tetragonal ordered Mg0.2Zn0.8O (I-4m2) by r2SCAN+rVV10 => me* 0.23 m_e
double perovskite CaHe2ZrF6 by r²SCAN (remark: doubtful) => me* 3.14 m_e